{"formula": "Ta4WTi2C7", "sg": "#8", "xc": "DFT-LDA", "remark": "doubtful: it includes the strain energy of another functional's geometry", "formation energy per atom [eV per atom]": -0.73}